First-principles data

| Formula | Symmetry | System | Functional | Remark | Result |
|---|---|---|---|---|---|
| Ge | Fd-3m | ordered alloy with Sb on 1 of 16 Ge sites, neutral Ge15Sb cell of symmetry R3m, in tension along [111], other stresses relaxed | RPBE | - | true stress at 15% elongation 9.03 GPa; true stress at 17.5% elongation 9.24 GPa; true stress at 18.8% elongation 9.03 GPa; true stress at 20% elongation 8.36 GPa |
| HfN | Fm-3m | in tension along [111], other stresses relaxed | PBEsol | - | true stress at 1% elongation 3.32 GPa; true stress at 2.5% elongation 8.17 GPa; true stress at 5% elongation 15.8 GPa; true stress at 7.5% elongation 23.5 GPa; true stress at 10% elongation 31.3 GPa; true stress at 12.5% elongation 39.1 GPa |
| MgAl2O4 | Fd-3m | spinel structure, uniaxial tension along [100], other stresses relaxed | RPBE | - | true stress at 1% elongation 1.49 GPa; true stress at 2.5% elongation 3.77 GPa; true stress at 5% elongation 7.49 GPa; true stress at 7.5% elongation 11.0 GPa; true stress at 10% elongation 14.0 GPa; true stress at 12.5% elongation 16.4 GPa |
| RuO2 | P42/mnm | rutile-type structure, in tension along [100], other stresses relaxed | r2SCAN | run without spin, though a magnetic state lies lower at the highest stress; past the first instability in r2SCAN | true stress at 32.5% elongation 44.7 GPa |
| AlAs | F-43m | in tension along [221], other stresses relaxed | PBEsol | - | true stress at 15% elongation 12.7 GPa; true stress at 17.5% elongation 13.7 GPa; true stress at 20% elongation 14.2 GPa; true stress at 22.5% elongation 13.9 GPa |
| SiC | F-43m | in uniaxial strain normal to (110), lateral lattice held | PBEsol | - | true stress at 1.2% elongation 5.90 GPa; true stress at 3% elongation 13.9 GPa; true stress at 6% elongation 25.6 GPa; true stress at 9% elongation 35.0 GPa; true stress at 12% elongation 42.4 GPa; true stress at 15% elongation 48.0 GPa |
| NbAl3 | I4/mmm | D022 structure, [101] tensile loading, all other stress components relaxed to zero | r2SCAN | - | true stress at 1% elongation 2.64 GPa; true stress at 2.5% elongation 6.26 GPa; true stress at 5% elongation 11.5 GPa; true stress at 7.5% elongation 15.7 GPa; true stress at 10% elongation 18.9 GPa; true stress at 12.5% elongation 21.1 GPa |
| SiO2 | P41212 | α-cristobalite structure, in tension along [110], other stresses relaxed | RPBE | past the first instability in r2SCAN | true stress at 32.5% elongation 37.2 GPa; true stress at 35% elongation 40.9 GPa; true stress at 37.5% elongation 44.6 GPa; true stress at 40% elongation 48.1 GPa; true stress at 42.5% elongation 51.4 GPa; true stress at 45% elongation 54.2 GPa |
| ZrO2 | P21/c | baddeleyite lattice, a < b < c, β = 99°, stretched along [001], other σij = 0 | PBEsol | - | true stress at 1% elongation 1.80 GPa; true stress at 2.5% elongation 5.16 GPa; true stress at 5% elongation 11.2 GPa; true stress at 7.5% elongation 16.3 GPa; true stress at 8.8% elongation 17.8 GPa; true stress at 9.4% elongation 18.2 GPa |
| Ru | P63/mmc | ordered alloy with Os on 1 of 16 Ru sites, neutral Ru15Os cell of symmetry P-6m2, in tension along [0001], other stresses relaxed | RPBE | - | true stress at 1% elongation 5.20 GPa; true stress at 2.5% elongation 12.5 GPa; true stress at 5% elongation 23.5 GPa; true stress at 7.5% elongation 32.8 GPa; true stress at 8.8% elongation 36.4 GPa; true stress at 10% elongation 39.0 GPa |
| Be | P63/mmc | stretched along [2-1-10], otherwise unconstrained | PBEsol | - | true stress at 13.2% elongation 21.3 GPa; true stress at 15% elongation 20.8 GPa |
| PtAl2 | Fm-3m | fluorite-type structure, uniaxial strain normal to (111), lateral lattice fixed | r2SCAN | - | true stress at 1.2% elongation 2.45 GPa; true stress at 3% elongation 5.80 GPa; true stress at 6% elongation 10.8 GPa; true stress at 9% elongation 15.0 GPa; true stress at 12% elongation 18.3 GPa; true stress at 15% elongation 20.8 GPa |
| TiN | Fm-3m | ordered alloy with Zr on 1 of 8 Ti sites, neutral Ti7ZrN8 cell of symmetry Fm-3m, in tension along [100], other stresses relaxed | RPBE | - | true stress at 15% elongation 27.0 GPa; true stress at 17.5% elongation 26.3 GPa |